Calculated properties

formula, symmetry, system, method, remark, result
bare Ti(0001), -, "ordered monolayer of the thiol C12H26S (R-SH → RS* + ½ H2, R = dodecyl), 4.49 molecules per nm², 1 per cell", rev-vdW-DF2, "this kind of calculation missed its lab check; r2SCAN+rVV10's magnetism here may be an artefact; without spin, though the layer may be magnetic", "monolayer thickness (top atom of the uncoated surface to top atom of the molecules, excluding H) 13.9 Å"
w-AlN, -, "complex formed by a Hf-on-Al substitution and a B-on-Al substitution, charge 0, spin 1/2, about C1 symmetry, nucleus: N with 1 B at 1.58 Å, 2 Al at 1.94 to 1.95 Å and 1 Hf at 2.09 Å, 2.09 Å from the atom with the most spin", DD-PBE0 on HSE06 geometries, -, isotropic ¹⁴N hfcc 18.4 MHz; dipolar hyperfine coupling T of ¹⁴N (A∥ = A_iso + 2T) 1.77 MHz; e²Qq/h (¹⁴N) -1.61 MHz; site spin magnetisation (Voronoi-cell integration) 0.061 electrons
a-InZnO (In:Zn = 5:1), -, "O atom (bonded to 4 In; 3.54 Å from the defect) at an O vacancy (charge 0; the missing O was bonded to 3 In; nearest metals In at 1.8 Å, In at 1.9 Å, In at 2.4 Å, Zn at 3.0 Å and In at 3.8 Å)", r2SCAN, such values missed their lab check; a learned potential made the glass, ¹⁷O quadrupolar coupling constant C_Q 1.23 MHz; EFG asymmetry parameter η 0.84
fluorinated α-Al2O3 (0001) surface with an F coverage of 15.3 nm⁻², -, "ligand transfer F* + AlCl2(CH3) → Cl* + AlFCl(CH3), which hands Cl to a top Al atom (originally bonded to 3 O and 3 F), A = 1.37 nm² per surface cell", rev-vdW-DF2//r2SCAN+rVV10, not checked against measurements; a surface atom is also pulled from its site, "final-state energy before desorption, relative to the separated reactants 0.69 eV"
diamond-cubic Ge, Fd-3m, "substitutional Cr atom, at the measured lattice, charge 0, spin 1, about Td symmetry, nucleus: Cr with 4 Ge at 2.47 to 2.48 Å, part of the defect and with the most spin", DD-PBE0 on HSE06 geometries, may be spin-contaminated, site spin magnetisation (Voronoi-cell integration) 3.154 electrons
MoC, P-6m2, "In-on-Mo substitution, element-rich limits at μ_i = μ_i(pure element) or where a vacancy formation energy reaches zero, other compounds neglected", r2SCAN, not checked against measurements, dissolution energy of In from bulk In (Mo-rich) 5.16 eV; dissolution energy of In from bulk In (C-rich) 4.73 eV
amorphous InGaZnO_x (In/Ga/Zn molar ratio 1/2/1), -, "O atom (neighbours Ga at 1.85 Å (which has 4 O), Ga at 1.95 Å (4 O), Ga at 1.97 Å (4 O); 2.09 Å from the defect) at an O vacancy (charge +2; the missing O was bonded to 2 Ga and 1 Zn; nearest metals Ga at 1.9 Å, Zn at 2.3 Å, Ga at 2.6 Å, Zn at 3.2 Å and Zn at 3.2 Å)", LAK ΔSCF on r2SCAN geometries, "not checked against measurements; a learned potential made the glass; without the cell's charged background, about 0.2 eV higher per unit of positive charge", O 1s XPS binding energy shift vs. the mean over O atoms in the defect-free film 1.03 eV
otherwise clean (110)-oriented InP surface, -, "reaction CH3* → CH2* + H* (decomposition of an adsorbed fragment; the group's H moves to a surface P atom that is three or more bonds from its site, and its C atom bonds to a surface In atom that is two bonds from its site) at two bonded surface atoms (In-CH3 and P-H), lateral cell area of 1.47 nm²", transition-state theory on r2SCAN+rVV10, this method missed its lab check on barriers, log10 of the rate constant in s⁻¹ at 400 °C -8.0; log10 of the rate constant in s⁻¹ at 550 °C -4.2; log10 of the rate constant in s⁻¹ at 700 °C -1.7
polar o-ZrO2 with 6.25% of the cations replaced by Ca and 3.12% of the O sites left vacant as compensation, -, "(001) film, equibiaxial strain 0%, one SQS realization (Zr30Ca2O62), lowest unconstrained path found for polarization switching in 32 f.u.", r2SCAN+rVV10, the polar phase is strongly distorted, volume per cation at the transition state 34.22 Å^3; calculated electronic band gap (at the transition state) 3.76 eV
cubic Ir, "Fm-3m, cubic", "Cl-O pair (both atoms off-center substitutionals on Ir sites), 108-atom supercell, d(Cl–O) = 3.04 Å, site separation 3.85 Å, no common host neighbours, Cl coordinated by 3 Ir, O by 3 Ir", r2SCAN, -, minimum O-Ir distance 1.99 Å; off-centre shift of oxygen relative to its lattice site 1.16 Å
"Br-precovered (8.8 atoms/nm²), Si-terminated C54-TiSi2(111) with adsorbed Si2Cl6", -, lateral cell area: 1.36 nm², optB88-vdW//rev-vdW-DF2, the same calculation in rev-vdW-DF2 missed its lab check on clean surfaces; the surface itself rearranges; the layer rearranges into a lower form than its reference; the search may have missed a lower arrangement of the layer; may include a further rebuilding of the surface; the layer is metastable, adsorbate binding energy (negative = attractive) -0.54 eV; change in E_ads with respect to the pristine surface (positive = less strongly bound) 0.11 eV
a-InZnO (In:Zn = 1:2), -, "O atom (bonded to 2 In and 2 Zn; 2.77 Å from the defect) at an O vacancy holding two H (charge 0; as two H on metals; the missing O was bonded to 1 In and 3 Zn; nearest metals Zn at 1.9 Å, Zn at 2.0 Å, In at 2.1 Å, Zn at 2.7 Å and Zn at 2.9 Å)", r2SCAN, not checked against measurements; a learned potential made the glass; with the core hole its sign may differ, "O 1s binding energy shift in the initial-state approximation, relative to the O mean in the pristine film 0.20 eV; defect-induced initial-state shift in the O 1s binding energy of the same atom 0.07 eV"